Computed values

zinc-blende indium monophosphide, Au<sub>In</sub>
functional: DD-RSH-CAM
remark: this charge state isn't settled
nearest-neighbour Au–P distance, charge state +1: 2.41 Å
Δr(Au) from the lattice site, q = +1: 0.08 Å